Computed values

1. CdZn3Ni8O16 (space group P-4m2): PBE+U largest on-site spin moment 1.500 Bohr magnetons
2. Ga3 In1 S1 Se3 (space group P3m1): DFT (LDA) computed VBM–CBM gap 0.55 eV